r2SCAN+rVV10 predicts that GaEt3 adsorbed on fluorinated bixbyite In2O3(111), with 3.4 bridging F per nm² (coverage 0.56 per nm², intact) (remark: at best metastable, as a reacted form is lower in r2SCAN+rVV10) has a net Bader charge on the adsorbate of 0.07 e and a vacuum level shift on adsorption of -0.12 eV.

rev-vdW-DF2 gives H on NiSi2(111), Si-terminated and precovered with 15.6 Si adatoms/nm² (1.15 nm² cell) a net Bader charge on the adsorbate of -0.60 e, a work function change on adsorption of -0.07 eV and a highest harmonic wavenumber of the adsorbate of 1978 cm-1.

rev-vdW-DF2 predicts that BH2 on Ir(111) in the presence of preadsorbed acac (3.1 ligands/nm²) (1.61 nm² cell, acac: acetylacetonate) (remark: the layer rearranges into a lower form than its reference; an adsorbed state may be short-lived; the layer has a lower arrangement that the search missed; the search may have missed a lower arrangement of the layer) has a net Bader charge on the adsorbate of 0.13 e, a work function change on adsorption of -0.11 eV and a highest harmonic wavenumber of the adsorbate of 2507 cm-1.

r2SCAN+rVV10 gives EtSH adsorbed on bare Si(111), with adatoms and rest atoms (2×2) (coverage 0.65 per nm², intact) (remark: at best metastable, as a reacted form is lower in r2SCAN+rVV10) a net Bader charge on the adsorbate of 0.12 e and a vacuum level shift on adsorption of -0.94 eV.

rev-vdW-DF2 gives C2H5-precovered Ru(0001) (5.9 C2H5 per nm²) with adsorbed CH2OH (1.02 nm² cell) a net Bader charge on the adsorbate of -0.29 e, a work function change on adsorption of 0.12 eV and a highest harmonic wavenumber of the adsorbate of 3492 cm-1.

rev-vdW-DF2 gives COOH adsorbed on Rh(211) precovered with 1.7 (EtCp) per nm² (1.78 nm² cell) a net Bader charge on the adsorbate of -0.35 e, a work function change on adsorption of 0.20 eV and a highest harmonic wavenumber of the adsorbate of 3515 cm-1.

rev-vdW-DF2 predicts that Ni(acac)2 adsorbed on Ni/Si-terminated NiSi(111) precovered with 5.2 Cl per nm² (1.54 nm² cell, acac: acetylacetonate) (remark: the layer rearranges into a higher form than its reference, and a lower one may exist; the search may have missed a lower arrangement of the layer) has a net Bader charge on the adsorbate of -1.47 e, a work function change on adsorption of -1.32 eV and a highest harmonic wavenumber of the adsorbate of 3116 cm-1.

rev-vdW-DF2 gives Co(CH3N(CH2)CH2CH2N(CH3)CH3)Cl2 adsorbed at the Co/Si-terminated (110) face of CoSi2 (remark: some starts fell apart, so it may be short-lived) a net Bader charge on the adsorbate of -1.40 e, a work function change on adsorption (one adsorbate per 1.62 nm²) of -1.04 eV and a highest harmonic wavenumber of the adsorbate of 3062 cm-1.